DFT results

compound; symmetry; case; method; remark; result
Hf2ZrSn2Se10; P-3m1; -; r²SCAN+D3(BJ); -; electron effective mass 0.44 mₑ
Hg3STe2; Imm2, #44; -; Stillinger-Weber (force field); without LO-TO splitting; highest-frequency Γ mode without LO–TO splitting 329 1/cm
TlSrO6Br; P312, #149; -; MACE-MPA-0 (machine-learned potential); -; formation energy per atom -0.80 eV per atom
Ni2PdPt2Co3; Pmmm, #47; under uniaxial strain of -1.2% in the [001] direction; PBEsol+DMFT; -; theoretical energy band gap 0.00 eV
PdNiGe2; P4mm; on the lattice of PdNiSi2; LDA; -; "electronic density of states near the Fermi level (within about 0.2 eV) 0.281 states/eV per atom; mean carrier speed at the Fermi energy 6.659 10⁵ m/s"
TcCsCl6; R-3m, #166; -; r2SCAN; -; formation energy per atom -1.14 eV per atom
Co4PtMn; Cmmm, #65; -; PET-OMat-S (machine-learned potential); without LO-TO splitting; highest-frequency Γ mode without LO–TO splitting 264 1/cm
In3Ga3P2As4; P3m1; +2.4% biaxial strain in the (11-20) plane, other dimensions held; HSE06; -; theoretical energy band gap 0.44 eV
CdMg2GeO4; Cm, #8; -; r2SCAN; -; "theoretical density 4.888 g/cc; mean NN distance 2.037 Å; cell length a 4.354 Å; b-axis length 4.233 Å; unit-cell edge length c 10.97 Å; conventional unit-cell parameter β 91.12 deg"
Co3RhC; Pm-3m, #221; -; r2SCAN; -; "electronic density of states near the Fermi level (within about 0.2 eV) 0.821 states/eV per atom; electron spin polarization in an energy window around EF -68.99 %; largest single-site spin moment (m_max) 1.832 μ_B"
Ga5Ru2Ba; Immm, #71; -; HSE06; -; theoretical energy band gap 0.00 eV
Pt3RuZr2Si4; P-4m2, #115; at 15 GPa; r2SCAN; -; "cell length a 3.829 Å; unit-cell edge length c 10.23 Å; theoretical density 10.87 g/cc; mean NN distance 2.444 Å; shortest Zr–X distance (X in the first shell) 2.861 Å; distance from zirconium to the furthest atom in its first coordination sphere 3.040 Å"